r2SCAN meta-GGA gives the (42-1) facet of monoclinic Y2MoO6 (remark: about 1.6 eV more on a face of like energy) a semilocal EA of 3.93 eV and a semilocal ionization energy of 6.52 eV.
r2SCAN+rVV10 predicts that the (010) surface of Bi4O4Se3 (space group Amm2) (remark: a learned potential puts a cut that couldn't be used 0.09 J/m² lower) has a semilocal EA of 3.30 eV and a semilocal ionization energy of 4.22 eV.
r2SCAN+rVV10 gives the (0001) facet of ScCl3 (scandium chloride) (space group No. 148) a semilocal EA of 4.26 eV and a semilocal ionization energy of 8.34 eV.
r2SCAN+rVV10 gives the (11-20) facet of hexagonal yttrium indium oxide (space group No. 185) a semilocal EA of 3.46 eV and a semilocal ionization energy of 6.07 eV.